Computed values

Sr2CuRuFe2Si4 (C222)
functional: MACE-MPA-0 (machine-learned potential)
cell volume per atom: 18 Å^3/atom

CdZnPb2Bi4 (I-4)
functional: DFT-LDA
bulk modulus: 40 GPa

NiPtAg2O4 (P2/m), +1.5% uniaxial strain along [010]
functional: PET-OMat-S (machine-learned potential)
cell volume per atom: 14 Å^3/atom

RuCu2Ag (F-43m)
functional: HSEsol
cell volume per atom: 14 Å^3/atom

LuPd2Ag (P4/mmm)
functional: TM
cell volume per atom: 17 Å^3/atom

SrLiCu2 (R-3m)
functional: r2SCAN meta-GGA
ρλ along the c-axis: 25.81 10⁻¹⁶ Ω m²

GeFBr (Pmn2_1)
functional: rVV10
remark: without LO-TO splitting
highest phonon wavenumber at q = 0 (without LO–TO splitting): 423 cm^-1

Pt6SnPb5 (R32)
functional: PET-MAD-S 1.6 (machine-learned potential)
remark: without LO-TO splitting
highest phonon wavenumber at q = 0 (without LO–TO splitting): 160 cm^-1